DFT results

bare Cu(111) vs. AlN(0001) with every outermost Al atom capped, NH₂:NH₃ = 3:1, initial uptake of bis(cyclopentadienyl)dimethylhafnium with no inhibitor, precursor at 10 Pa by transition-state theory on r²SCAN+rVV10 (no better than guessing on published processes) (remark: this method missed its lab check on sticking probabilities; first steps on ideal surfaces, not a film's selectivity; the limits are for a further step that takes 1 s or no time; this approach missed its lab check on selectivity; uptake on AlN is rough; uptake on Cu(111) may be too high) => lower bound on the uptake rate on Cu(111) relative to that on AlN at 150 °C, as log10 17.7, lower bound on the uptake rate on Cu(111) relative to that on AlN at 250 °C, as log10 12.9, lower bound on the uptake rate on Cu(111) relative to that on AlN at 350 °C, as log10 10.7, upper limit of log10 of the uptake rate on Cu(111) over that on AlN at 150 °C 22.4, upper limit of log10 of the uptake rate on Cu(111) over that on AlN at 250 °C 18.0, upper limit of log10 of the uptake rate on Cu(111) over that on AlN at 350 °C 15.0